CsTe4 (space group Pbcm) by r2SCAN+rVV10 => volume 41.9 Å³/atom